{"formula": "In₂Au₂Sr", "sg": "No. 62", "case": "r2SCAN-relaxed structure, b < a < c", "xc": "DFT (PBEsol)", "(ρ₀λ)_a, constant mean free path [×10⁻¹⁶ Ω m²]": 23.6, "b-axis ρ₀λ figure of merit in the constant-mean-free-path approximation [×10⁻¹⁶ Ω m²]": 14.4, "product of bulk resistivity and electron mean free path for current along c, with constant mean free path [×10⁻¹⁶ Ω m²]": 26.0, "resistivity scaling figure of merit ρλ (constant-λ approximation, from orientation-averaged σ) [×10⁻¹⁶ Ω m²]": 20.0}